We ran r2SCAN+rVV10 on SiHMe3 adsorbed on hydroxylated bixbyite Y2O3(111), with 3.1 bridging OH per nm² (coverage 0.52 per nm², intact) (remark: at best metastable, as a reacted form is lower in r2SCAN+rVV10) and found that its shortest bond from adsorbate H to surface Y is 2.84 Å and its largest Si-H bond length change, adsorbed minus free molecule is 0.015 Å.